ramsdellite TiO2 [Pnma] was studied in r2SCAN+U, where its calculated least direct gap equals 3.14 eV. In experiments on TiO2 (anatase, I41/amd), the smallest direct gap is 3.5 eV.
Within r2SCAN+rVV10, D022 NbPd3 [I4/mmm] is found to have a net moment of 0.00 μB/atom.